compound, system, theory, remark, segregation energy from a substitutional site in bulk Ru (negative if bound) [eV]
hcp-Ru STGB (11-24)[1-100] with Cr solute, "substituted for Ru where the boundary is most open, one solute atom per 0.65 nm² of grain boundary", r²SCAN, this method missed its lab check, -0.11